Simulation summary

At the GGA-PBEsol level, YNi2Cu4(101) (I4/mmm) (7.6 Å film) shows a workfunction of 4.7 eV.

According to HSE, a neutral Pt-on-Ga antisite defect (5-fold site) in Y2PtCu4Ga3 (P-4m2) (30-atom cell, from the pure elements) (remark: doubtful: it includes the strain energy of another functional's geometry) has a defect formation energy of -0.4 eV.